Crystal; Space group; Case; Functional; Remark; Result
La2BiAlO6; P4/mmm; -; LDA; doubtful: it includes the strain energy of another functional's geometry; heat of formation -2.64 eV atom⁻¹
ordered Mg0.25Zn0.75O; P3m1, No. 156; ε_biax = +2.4% in the (11-20) plane, all other strains zero; optB88-vdW; -; "strain energy 11.93 meV per atom; mean in-plane normal stress in the tension-positive convention 6.079 GPa"
Na2CdHfO4; I-4m2, No. 119; pressure: 3 GPa; GGA-PBEsol; -; "unit-cell parameter a 4.385 Å; c 9.980 Å; density 6.938 g/cm3; nearest-neighbor distance averaged over all atoms 2.146 Å; average nearest-neighbor distance at the 6-coordinate Hf site 2.141 Å"
ScGaO3; R32, No. 155; +1.2% equibiaxial strain in (0001); B3LYP+D3(BJ); -; calculated bandgap 5.50 eV